Computed values

Formula & Space group & Case & Theory & Result \\
\hline
ScBi3Ru2O9 & C2/m & at 15 GPa & hybrid DFT (HSE06) & average DOS within approximately ±0.4 eV of the Fermi level 0.077 states/eV per atom; spin polarization ratio near the Fermi energy -68.34 %; maximum site-projected spin moment 0.693 μB \\
ReSnTeS$_{2}$Se & Cm & under biaxial strain of +3% in the (010) plane & DFT (r2SCAN) & average DOS within approximately ±0.4 eV of the Fermi level 0.373 states/eV per atom; strain-induced change in total energy 8.995 meV per atom; direction-averaged in-plane stress σ$_{ip}$ (positive for tension) 1.754 GPa \\
Sn$_{4}$Mg$_{2}$S$_{3}$Se$_{3}$ & C2/m & P = 6 GPa & DFT (r2SCAN) & average DOS within approximately ±0.4 eV of the Fermi level 0.065 states/eV per atom \\
AgZnTe$_{2}$ & Amm2 & - & DFT (r2SCAN) & average DOS within approximately ±0.4 eV of the Fermi level 0.520 states/eV per atom \\